First-principles data

At the rMS-RPBEl level, Rh2In3 (P-3m1) (at 4 GPa) shows a N(E) within ~0.2 eV of E_F of 0.629 states/eV per atom.

According to hybrid DFT (HSE06), Pt5Li (C2/m) has a cell volume per atom of 14.6 Å3/atom.

At the DFT-PBEsol level, LaMg₄ (I4/m) shows a bulk modulus B of 37 GPa.

According to DFT-PBEsol, Y2N (I41/amd) has a formation energy from the elements of -1.16 eV/atom.

According to DFT (LDA), α-OPb (P4/nmm) (remark: without LO-TO splitting) has a highest Γ-point phonon frequency of 425 cm⁻¹.

According to r2SCAN+D3(BJ), sphalerite-type CdSe (uniaxial [110] strain of +2%) has a calculated energy gap of 0.95 eV. When unstrained CdSe (sphalerite, F-43m) is measured, the band gap is 1.7 eV (300 K, direct).

According to PBEsol+D3(BJ), BeHg₃Te₄ (P-4m2) has a cell volume per atom of 29.9 Å3/atom.

According to DFT-PBEsol, As₂Ir₂Sr (I4/mmm) has a second-order elastic constant C33 of 110.2 GPa, a second-order elastic constant C44 of 4.71 GPa, a Drude ħω_p (rms average over x, y and z) of 4.375 eV, an intraband plasma energy for polarisation parallel to the basal plane of 3.999 eV, a bare c-axis plasma frequency ω_p,c of 5.045 eV and a ρ_0λ averaged over transport directions of 15.23 10⁻¹⁶ Ω m².